Simulation summary

CoIr [R-3m]
functional: r²SCAN
theoretical density: 16.27 g/cc
E_coh: 5.85 eV atom⁻¹
N(EF): 1.09 per eV per atom

AlCu3Ho3Si2 [#62]
functional: r²SCAN
theoretical density: 7.91 g/cc
ΔE vs. competing phases: 38 meV atom⁻¹
N(EF): 0.34 per eV per atom

Cd10F4O4P2S9 [#81]
functional: r2SCAN+rVV10
theoretical density: 4.52 g/cc
ΔE vs. competing phases: 41 meV atom⁻¹
E_coh: 3.57 eV atom⁻¹

HfMg2O4 [#91]
functional: r2SCAN+rVV10
theoretical density: 5.96 g/cc
ΔE vs. competing phases: 61 meV atom⁻¹
E_coh: 6.43 eV atom⁻¹

BaCdO2 [#62]
functional: r²SCAN
theoretical density: 6.91 g/cc
ΔE vs. competing phases: -22 meV atom⁻¹
E_coh: 4.25 eV atom⁻¹

AgGa2LiO4 [#7]
functional: r²SCAN
theoretical density: 5.39 g/cc
ΔE vs. competing phases: 72 meV atom⁻¹
E_coh: 4.43 eV atom⁻¹

LiNiO4V [#74]
functional: r2SCAN+U
theoretical density: 4.36 g/cc
ΔE vs. competing phases: -8 meV atom⁻¹
measured: LiNiO4V (spinel, Fd-3m): density 4.328 g/cm³ (X-ray density)

C9Hf3SbTlZr7 [#187]
functional: r²SCAN
theoretical density: 8.61 g/cc
ΔE vs. competing phases: 20 meV atom⁻¹
E_coh: 7.23 eV atom⁻¹
N(EF): 0.26 per eV per atom

As6Ba6In2Sr3Te3 [#39]
functional: r2SCAN+rVV10
theoretical density: 5.06 g/cc
ΔE vs. competing phases: 54 meV atom⁻¹
E_coh: 3.95 eV atom⁻¹

NaTeOF5 [P-1]
functional: r2SCAN+rVV10
theoretical density: 3.87 g/cc
ΔE vs. competing phases: 16 meV atom⁻¹
E_coh: 3.59 eV atom⁻¹

sulvanite Cu3VS4 [P-43m]
functional: r²SCAN
theoretical density: 3.95 g/cc
ΔE vs. competing phases: -122 meV atom⁻¹
E_coh: 4.24 eV atom⁻¹
measured: density 4 g/cm³ (sulvanite, specific gravity, natural mineral)

CsH11Mg5 [#113]
functional: r2SCAN+rVV10
theoretical density: 2.08 g/cc
ΔE vs. competing phases: 40 meV atom⁻¹
E_coh: 2.35 eV atom⁻¹